Computed values

IrO(acac)(ads) → IrO(ads) + acac(ads) on Ir(111), acac: acetylacetonate by rev-vdW-DF2 (remark: DFT didn't follow the whole path; the saddle is mainly another motion than the bond's breaking) -> transition-state Ir–O bond length for the bond being broken 2.07 Å, abs(ν_imag) at the TS, rigid slab 140 cm-1, Q_ads^TS (Bader, net) -0.30 e, zero-point energy correction to the forward activation energy -0.06 eV